Relaxed structures from a DFT study of interstitial C at the C core of the Lomer edge dislocation in SiC (F-43m)

They can include metastable forms and reference structures, such as a clean host or a free molecule. Learned potentials proposed many of the starting structures, and made any amorphous part.

The defect in the dipole's cell (C281Si280, charge +2), relaxed in r2SCAN:
561
Lattice="15.3561 -15.482 -1.5404 15.3562 15.482 1.5401 0 0 12.3218" pbc="T T T"
Si 15.355 -13.816 0.003
C 16.991 -12.722 0.001
C 13.951 -12.648 0.002
Si 15.757 -9.396 0.001
Si 18.834 -9.44 0.001
Si 12.749 -9.317 0.001
Si 9.733 -9.21 0
C 14.282 -8.267 0
C 17.317 -8.304 0.001
C 20.434 -8.347 0.001
C 8.187 -8.209 -0.001
C 11.272 -8.218 -0.001
Si 6.651 -5.168 0
Si 9.724 -5.168 0
Si 12.729 -5.078 0
Si 15.72 -4.995 0
Si 18.804 -4.955 0
Si 21.954 -4.878 0
Si 25.133 -4.878 0
C 8.187 -4.184 0
C 5.182 -4.066 0.001
C 11.193 -4.066 0
C 14.155 -3.911 0
C 17.2 -3.863 0
C 20.32 -3.79 0
C 26.767 -3.79 0
C 23.544 -3.68 0
Si 7.041 -1.045 0.001
Si 9.333 -1.046 0
Si 4.199 -0.68 0.001
Si 12.175 -0.68 0
Si 1.177 -0.586 0.001
Si 15.198 -0.586 0
Si 18.231 -0.525 0
Si 28.857 -0.525 0
Si 21.223 -0.443 0
Si 25.865 -0.443 0
C 15.085 -14.905 1.54
Si 14.098 -11.561 1.545
Si 17.14 -11.629 1.542
C 18.769 -10.557 1.541
C 15.677 -10.488 1.542
C 12.696 -10.372 1.544
Si 8.187 -7.189 1.54
Si 11.272 -7.192 1.541
Si 14.288 -7.198 1.541
Si 17.323 -7.194 1.541
Si 20.432 -7.201 1.541
Si 23.544 -7.202 1.54
C 6.641 -6.187 1.54
C 9.733 -6.187 1.54
C 12.775 -6.126 1.541
C 15.784 -6.085 1.541
C 18.862 -6.074 1.542
C 21.986 -6.025 1.54
Si 8.187 -3.18 1.541
Si 5.256 -3.023 1.542
Si 11.118 -3.023 1.541
Si 14.024 -2.828 1.542
Si 17.064 -2.768 1.544
Si 20.206 -2.684 1.549
Si 26.881 -2.684 1.549
Si 23.544 -2.529 1.524
C 6.773 -2.054 1.541
C 9.601 -2.054 1.541
C 3.94 -1.762 1.541
C 12.434 -1.762 1.54
C 15.442 -1.672 1.541
C 18.518 -1.612 1.541
C 28.569 -1.612 1.541
C 21.699 -1.458 1.535
C 25.389 -1.458 1.535
Si 6.246 1.435 1.541
Si 10.128 1.435 1.541
Si 3.071 1.599 1.542
Si 13.304 1.599 1.542
Si 16.376 1.666 1.543
Si 27.717 1.76 1.55
C 8.187 2.41 1.541
C 4.792 2.657 1.541
C 11.582 2.657 1.541
C 14.74 2.76 1.542
C 17.78 2.834 1.542
C 20.648 3.057 1.55
C 26.439 3.057 1.55
C 23.544 3.281 1.521
Si 6.624 5.95 1.541
Si 9.75 5.95 1.541
Si 12.897 6.042 1.541
Si 15.974 6.086 1.542
Si 18.982 6.165 1.542
Si 21.998 6.272 1.54
C 8.187 7.12 1.541
C 11.297 7.135 1.541
C 14.413 7.178 1.541
C 17.449 7.215 1.541
C 20.459 7.264 1.54
Si 19.002 10.404 1.541
Si 12.927 10.527 1.541
Si 16.01 10.487 1.541
C 14.531 11.618 1.541
C 17.576 11.57 1.541
Si 19.37 1.76 1.55
Si 22.184 2.148 1.668
Si 24.903 2.148 1.667
Si 15.332 -13.82 3.082
C 13.928 -12.653 3.081
C 16.979 -12.724 3.081
Si 15.756 -9.396 3.082
Si 18.833 -9.44 3.082
Si 12.748 -9.317 3.085
Si 9.731 -9.212 3.081
C 14.282 -8.266 3.082
C 17.317 -8.304 3.082
C 20.434 -8.346 3.081
C 8.187 -8.209 3.079
C 11.271 -8.218 3.08
Si 6.651 -5.168 3.081
Si 9.724 -5.168 3.081
Si 12.73 -5.078 3.082
Si 15.722 -4.994 3.082
Si 18.807 -4.953 3.083
Si 21.959 -4.873 3.078
Si 25.128 -4.873 3.078
C 8.187 -4.185 3.081
C 5.181 -4.067 3.082
C 11.193 -4.067 3.081
C 14.157 -3.912 3.082
C 17.203 -3.864 3.083
C 20.325 -3.791 3.084
C 26.763 -3.791 3.085
C 23.544 -3.668 3.073
Si 7.039 -1.044 3.081
Si 9.335 -1.044 3.081
Si 4.188 -0.68 3.081
Si 12.186 -0.68 3.081
Si 1.145 -0.585 3.082
Si 15.23 -0.585 3.081
Si 18.324 -0.518 3.083
Si 28.763 -0.518 3.083
Si 21.506 -0.366 3.088
Si 25.582 -0.366 3.088
C 5.904 0.376 3.081
C 10.471 0.376 3.081
C 2.811 0.515 3.081
C 13.564 0.515 3.081
C 16.646 0.577 3.08
C 19.738 0.676 3.08
C 27.349 0.676 3.08
C 22.72 1.056 3.085
C 24.367 1.056 3.085
Si 8.187 3.58 3.082
Si 4.916 3.763 3.082
Si 11.458 3.763 3.082
Si 14.591 3.852 3.083
Si 17.633 3.921 3.085
Si 20.58 4.113 3.1
Si 26.507 4.113 3.1
Si 23.544 4.287 3.089
C 6.6 4.789 3.081
C 9.775 4.789 3.081
C 12.962 4.924 3.082
C 16.054 4.993 3.082
C 19.035 5.11 3.084
C 22.009 5.252 3.075
C 25.078 5.253 3.075
Si 11.298 8.281 3.081
Si 14.408 8.287 3.082
Si 17.443 8.283 3.082
Si 20.458 8.29 3.081
C 12.869 9.408 3.082
C 15.946 9.397 3.082
C 18.955 9.356 3.081
C 9.745 9.457 3.08
Si 14.666 12.714 3.084
Si 17.707 12.654 3.082
C 16.288 13.81 3.081
C 15.077 -14.906 4.621
Si 14.088 -11.564 4.621
Si 17.134 -11.631 4.621
C 18.766 -10.558 4.621
C 15.672 -10.49 4.621
C 12.684 -10.379 4.621
Si 8.187 -7.191 4.621
Si 11.272 -7.193 4.621
Si 14.289 -7.197 4.622
Si 17.324 -7.193 4.622
Si 20.435 -7.199 4.621
Si 23.544 -7.2 4.62
C 6.642 -6.187 4.622
C 9.733 -6.187 4.621
C 12.775 -6.126 4.622
C 15.786 -6.084 4.622
C 18.864 -6.073 4.622
C 21.989 -6.022 4.62
Si 8.187 -3.179 4.621
Si 5.254 -3.022 4.622
Si 11.121 -3.022 4.621
Si 14.032 -2.825 4.621
Si 17.082 -2.761 4.622
Si 20.239 -2.667 4.623
Si 26.849 -2.667 4.623
Si 23.544 -2.528 4.619
C 6.772 -2.053 4.621
C 9.602 -2.054 4.621
C 3.935 -1.762 4.621
C 12.44 -1.762 4.621
C 15.455 -1.672 4.621
C 18.546 -1.61 4.621
C 28.541 -1.61 4.621
C 21.758 -1.475 4.618
C 25.33 -1.475 4.618
Si 6.241 1.435 4.622
Si 10.133 1.434 4.621
Si 3.06 1.597 4.622
Si 13.315 1.597 4.622
Si 16.399 1.662 4.622
Si 19.417 1.759 4.625
Si 27.67 1.759 4.625
Si 22.247 2.083 4.64
Si 24.84 2.083 4.639
C 8.187 2.41 4.621
C 4.787 2.657 4.621
C 11.588 2.656 4.621
C 14.752 2.757 4.621
C 17.803 2.829 4.621
C 20.693 3.041 4.623
C 26.394 3.041 4.623
C 23.544 3.31 4.62
Si 6.624 5.95 4.622
Si 9.751 5.95 4.621
Si 12.897 6.042 4.622
Si 15.975 6.086 4.623
Si 18.983 6.165 4.625
Si 22 6.27 4.622
C 8.187 7.121 4.621
C 11.297 7.136 4.622
C 14.414 7.178 4.622
C 17.449 7.215 4.623
C 20.46 7.264 4.62
Si 19.001 10.404 4.622
Si 12.924 10.528 4.624
Si 16.008 10.488 4.623
C 14.528 11.618 4.623
C 17.574 11.57 4.622
Si 15.332 -13.82 6.16
C 13.928 -12.653 6.161
C 16.979 -12.725 6.161
Si 15.756 -9.396 6.16
Si 18.834 -9.44 6.161
Si 12.748 -9.317 6.157
Si 9.731 -9.213 6.161
C 14.282 -8.267 6.16
C 17.317 -8.304 6.161
C 20.435 -8.345 6.161
C 8.187 -8.209 6.163
C 11.271 -8.218 6.163
Si 6.65 -5.168 6.161
Si 9.725 -5.168 6.161
Si 12.731 -5.077 6.161
Si 15.726 -4.991 6.161
Si 18.813 -4.948 6.161
Si 21.963 -4.871 6.161
Si 25.124 -4.872 6.161
C 8.187 -4.184 6.161
C 5.181 -4.066 6.162
C 11.194 -4.066 6.161
C 14.159 -3.911 6.161
C 17.208 -3.86 6.161
C 20.332 -3.785 6.161
C 26.755 -3.786 6.161
C 23.544 -3.677 6.161
Si 7.039 -1.043 6.161
Si 9.336 -1.044 6.161
Si 4.185 -0.68 6.161
Si 12.19 -0.68 6.161
Si 1.138 -0.584 6.161
Si 15.236 -0.585 6.161
Si 18.337 -0.516 6.161
Si 28.75 -0.516 6.161
Si 21.532 -0.369 6.161
Si 25.555 -0.369 6.161
C 5.902 0.376 6.161
C 10.473 0.376 6.161
C 2.806 0.514 6.162
C 13.568 0.514 6.161
C 16.653 0.576 6.161
C 19.75 0.672 6.161
C 27.337 0.672 6.161
C 22.725 1.057 6.161
C 24.363 1.057 6.161
Si 8.187 3.58 6.161
Si 4.914 3.763 6.161
Si 11.46 3.762 6.161
Si 14.597 3.851 6.161
Si 17.643 3.918 6.161
Si 20.598 4.1 6.161
Si 26.489 4.1 6.161
Si 23.544 4.287 6.161
C 6.599 4.789 6.161
C 9.776 4.789 6.161
C 12.964 4.924 6.162
C 16.059 4.991 6.161
C 19.047 5.103 6.161
C 22.011 5.258 6.161
C 25.076 5.258 6.161
Si 11.296 8.283 6.161
Si 14.407 8.288 6.162
Si 17.442 8.285 6.162
Si 20.459 8.289 6.162
C 12.867 9.409 6.163
C 15.945 9.397 6.162
C 18.955 9.355 6.162
C 9.742 9.46 6.16
Si 14.649 12.721 6.162
Si 17.699 12.657 6.162
C 16.276 13.81 6.161
C 15.085 -14.905 7.702
Si 14.098 -11.561 7.697
Si 17.14 -11.629 7.7
C 18.769 -10.557 7.701
C 15.677 -10.488 7.7
C 12.696 -10.373 7.698
Si 8.187 -7.189 7.702
Si 11.273 -7.192 7.701
Si 14.289 -7.198 7.7
Si 17.324 -7.194 7.7
Si 20.435 -7.199 7.701
Si 23.544 -7.2 7.702
C 6.641 -6.187 7.702
C 9.733 -6.187 7.702
C 12.776 -6.126 7.701
C 15.786 -6.085 7.7
C 18.864 -6.073 7.7
C 21.989 -6.022 7.703
Si 8.187 -3.179 7.701
Si 5.254 -3.021 7.701
Si 11.121 -3.022 7.701
Si 14.032 -2.825 7.701
Si 17.082 -2.761 7.701
Si 20.239 -2.667 7.7
Si 26.849 -2.667 7.7
Si 23.544 -2.528 7.703
C 6.772 -2.053 7.701
C 9.602 -2.054 7.701
C 3.935 -1.762 7.702
C 12.44 -1.762 7.701
C 15.455 -1.672 7.702
C 18.546 -1.61 7.702
C 28.541 -1.61 7.702
C 21.758 -1.475 7.704
C 25.33 -1.475 7.704
Si 6.241 1.435 7.701
Si 10.133 1.434 7.701
Si 3.06 1.597 7.701
Si 13.314 1.597 7.701
Si 16.399 1.662 7.7
Si 19.417 1.759 7.697
Si 27.67 1.759 7.697
Si 22.247 2.083 7.683
Si 24.84 2.083 7.683
C 8.187 2.41 7.701
C 4.787 2.657 7.702
C 11.587 2.656 7.701
C 14.752 2.757 7.701
C 17.803 2.828 7.701
C 20.693 3.041 7.7
C 26.394 3.041 7.7
C 23.544 3.31 7.702
Si 6.624 5.951 7.701
Si 9.75 5.951 7.701
Si 12.897 6.042 7.701
Si 15.975 6.085 7.7
Si 18.983 6.165 7.698
Si 22 6.269 7.701
C 8.187 7.122 7.701
C 11.296 7.137 7.701
C 14.414 7.178 7.701
C 17.449 7.215 7.7
C 20.46 7.264 7.703
Si 18.999 10.405 7.702
Si 12.918 10.534 7.702
Si 16.005 10.491 7.702
C 14.523 11.622 7.702
C 17.572 11.571 7.702
Si 15.355 -13.816 9.239
C 16.991 -12.722 9.241
C 13.951 -12.648 9.24
Si 15.758 -9.396 9.24
Si 18.834 -9.44 9.241
Si 12.749 -9.317 9.24
Si 9.733 -9.21 9.242
C 14.282 -8.267 9.241
C 17.318 -8.304 9.241
C 20.435 -8.346 9.241
C 8.187 -8.209 9.243
C 11.272 -8.218 9.242
Si 6.65 -5.167 9.241
Si 9.724 -5.167 9.241
Si 12.73 -5.078 9.241
Si 15.722 -4.994 9.24
Si 18.807 -4.954 9.239
Si 21.959 -4.873 9.244
Si 25.128 -4.873 9.244
C 8.187 -4.184 9.241
C 5.181 -4.066 9.242
C 11.194 -4.066 9.241
C 14.157 -3.911 9.241
C 17.203 -3.864 9.239
C 20.325 -3.791 9.238
C 26.763 -3.791 9.238
C 23.544 -3.668 9.25
Si 7.039 -1.044 9.242
Si 9.335 -1.044 9.241
Si 4.188 -0.68 9.242
Si 12.186 -0.68 9.241
Si 1.145 -0.585 9.241
Si 15.23 -0.585 9.241
Si 18.324 -0.518 9.24
Si 28.763 -0.518 9.239
Si 21.506 -0.366 9.235
Si 25.582 -0.366 9.235
C 5.904 0.376 9.242
C 10.471 0.376 9.242
C 2.811 0.515 9.242
C 13.564 0.515 9.242
C 16.646 0.577 9.242
C 19.738 0.676 9.242
C 27.349 0.676 9.242
C 22.72 1.056 9.237
C 24.368 1.056 9.237
Si 8.187 3.58 9.241
Si 4.917 3.763 9.241
Si 11.458 3.763 9.241
Si 14.591 3.852 9.24
Si 17.633 3.921 9.237
Si 20.58 4.113 9.222
Si 26.507 4.113 9.222
Si 23.544 4.287 9.233
C 6.6 4.789 9.241
C 9.775 4.789 9.241
C 12.961 4.925 9.241
C 16.054 4.993 9.24
C 19.035 5.109 9.238
C 22.009 5.252 9.247
C 25.078 5.252 9.247
Si 11.296 8.283 9.242
Si 14.407 8.288 9.241
Si 17.442 8.284 9.241
Si 20.458 8.29 9.242
C 12.867 9.408 9.24
C 15.945 9.397 9.241
C 18.955 9.356 9.242
C 9.742 9.46 9.243
Si 14.649 12.721 9.241
Si 17.699 12.657 9.241
C 16.276 13.81 9.242
Si 22.185 2.148 10.655
Si 24.903 2.148 10.655
C 15.132 -14.902 10.782
Si 14.1 -11.559 10.782
Si 17.142 -11.629 10.782
C 18.77 -10.557 10.782
C 15.679 -10.488 10.782
C 12.694 -10.376 10.782
Si 8.187 -7.188 10.782
Si 11.273 -7.191 10.782
Si 14.288 -7.198 10.781
Si 17.323 -7.194 10.781
Si 20.433 -7.201 10.782
Si 23.544 -7.202 10.782
C 6.641 -6.186 10.782
C 9.733 -6.186 10.782
C 12.776 -6.126 10.782
C 15.785 -6.085 10.781
C 18.862 -6.074 10.781
C 21.986 -6.025 10.783
Si 8.187 -3.18 10.782
Si 5.256 -3.022 10.782
Si 11.119 -3.023 10.781
Si 14.024 -2.827 10.781
Si 17.065 -2.768 10.779
Si 20.206 -2.684 10.773
Si 26.881 -2.684 10.773
Si 23.544 -2.53 10.798
C 6.774 -2.054 10.782
C 9.601 -2.054 10.781
C 3.94 -1.761 10.782
C 12.435 -1.762 10.782
C 15.442 -1.672 10.782
C 18.518 -1.612 10.782
C 28.569 -1.612 10.782
C 21.699 -1.458 10.787
C 25.389 -1.458 10.788
Si 6.247 1.435 10.782
Si 10.128 1.435 10.781
Si 3.071 1.599 10.781
Si 13.304 1.599 10.781
Si 16.376 1.666 10.78
Si 19.371 1.76 10.772
Si 27.717 1.76 10.772
C 8.187 2.41 10.781
C 4.792 2.657 10.782
C 11.582 2.657 10.782
C 14.74 2.76 10.781
C 17.78 2.834 10.78
C 20.648 3.057 10.773
C 26.44 3.057 10.772
C 23.544 3.281 10.801
Si 6.625 5.95 10.782
Si 9.75 5.95 10.782
Si 12.896 6.042 10.781
Si 15.973 6.086 10.781
Si 18.982 6.165 10.781
Si 21.998 6.272 10.782
C 8.187 7.121 10.782
C 11.296 7.136 10.782
C 14.413 7.178 10.781
C 17.449 7.215 10.781
C 20.458 7.264 10.783
Si 19.001 10.404 10.781
Si 12.924 10.528 10.779
Si 16.008 10.488 10.78
C 14.528 11.618 10.78
C 17.574 11.57 10.781
C 5.91 0.377 12.322
C 10.464 0.377 12.322
C 2.828 0.516 12.322
C 13.547 0.516 12.322
C 16.599 0.58 12.322
C 19.606 0.669 12.322
C 27.482 0.669 12.322
C 23.544 0.876 12.322
C 22.277 1.086 12.322
C 24.81 1.086 12.322
Si 8.187 3.58 12.322
Si 4.918 3.764 12.322
Si 11.457 3.763 12.322
Si 14.589 3.853 12.322
Si 17.631 3.922 12.322
Si 20.585 4.112 12.322
Si 26.503 4.112 12.322
Si 23.544 4.29 12.322
C 6.6 4.789 12.322
C 9.774 4.789 12.322
C 12.961 4.925 12.322
C 16.052 4.994 12.322
C 19.037 5.106 12.322
C 22.01 5.251 12.322
C 25.077 5.251 12.322
Si 11.298 8.281 12.322
Si 14.408 8.287 12.322
Si 17.443 8.284 12.322
Si 20.458 8.291 12.322
C 12.869 9.408 12.321
C 15.946 9.396 12.322
C 18.955 9.356 12.322
C 9.745 9.457 12.323
Si 14.666 12.714 12.319
Si 17.707 12.655 12.321
C 16.288 13.81 12.322
